| compound | system | method | remark | Hf 4f7/2 BE (vs. E_vac of the adsorbate-free surface, one-point calibration to experiment) [eV] |
|---|---|---|---|---|
| HfO2(-111) (monoclinic, hydroxylated, 2.3 terminal OH nm⁻² + 2.3 bridging OH nm⁻²) | surface Hf atom (bonded to 6 O, and to N of the adsorbate; 1.9 Å below the adsorbate-free surface's top heavy atom) beside the adsorbed product of the step OH* + aniline → NHPh* + H2O, adsorbate coverage of 0.76 per nm² | PBEsol ΔSCF on r²SCAN+rVV10 geometries | its lab check passed, but had no case like this; its calibration, in a metal, may not carry over; the product may have lower forms; less sure for a transition metal in a compound | 20.67 |